## W2Se3S, nanosheet
PW91 results
harmonic average of the effective mass of holes over crystal directions: 0.439 m_0

## 2H-silicon carbide, +3.38% [0001]/[1-100] shear strain
GGA-PBEsol results
strain energy E_s: 5.529 meV atom⁻¹
σ_shear: 5.064 GPa

## TiNbCo6 [No. 123], -2% strain applied along the [001] axis
GGA-PBE results
electronic density of states near the Fermi level (within about 0.2 eV): 1.085 states/eV per atom

## CoNi2Cu3 [Pmmm], -3% uniaxial strain along [010], other dimensions held
GGA-PBE results
remark: doubtful
strain energy E_s: 7.674 meV atom⁻¹

## SrSbBr [Fmmm]
revPBE+D3(BJ) results
ΔH_f: -1.3 eV/atom

## PbGe9 [Cm]
GGA-PBE results
ΔH_f: 0.1 eV/atom

## wurtzite ZnO [P63mc], -1.5% biaxial strain in the (0001) plane
PBE+D3(BJ) results
calculated E_g (direct): 0.729 eV
expt.: unstrained ZnO (P63mc): band gap 3.2 eV (bulk)

## zinc-blende ZnTe, +1% biaxial strain parallel to (001)
SevenNet-0 (machine-learned potential) results
strain energy E_s: 0.824 meV atom⁻¹
mean in-plane stress (negative in compression): 0.444 GPa

## AuCd [No. 187]
CHGNet 0.3.0 (machine-learned potential) results
remark: doubtful: it relaxed to a cell whose proportions differ from the given one's by over 8%
c11: 47.66 GPa
c12: 52.29 GPa
c13: 77.38 GPa
c33: 144.7 GPa
c44: 8.37 GPa

## MnVAsSb [No. 156], P = 4 GPa
r²SCAN results
net spin moment: 1.1 Bohr magnetons per atom

## TaPtS2Se2 [No. 164]
PBE+D3(BJ) results
ρ: 8.433 g/cm3
average nearest-neighbour interatomic distance: 2.494 Å
a: 3.512 Å
c-axis lattice parameter: 11.03 Å
average distance from the Ta site to its 6 nearest neighbors: 2.605 Å

## GeSi2C2Sn [P3m1], +2.4% biaxial strain in the (0001) plane
GGA-PBEsol results
(0001) out-of-plane strain: -0.923 %

## SnSiO4 [No. 187], using the GeSiO4 cell parameters
LAK results
average electron effective mass: 0.63 m_0

## K3TaO8 [No. 121], -0.8% biaxial strain parallel to (001)
GGA-PBEsol results
average electron effective mass: 1.51 m_0

## Hg4SSe3 [No. 156], -2.4% biaxial strain parallel to (0001)
AM05 results
strain energy E_s: 10.09 meV atom⁻¹
mean in-plane stress (negative in compression): -2.368 GPa

## VFeSb [No. 216], using the NbFeSb cell parameters
GGA-PBE results
remark: without LO-TO splitting
highest phonon wavenumber at q = 0 (without LO–TO splitting): 232 cm-1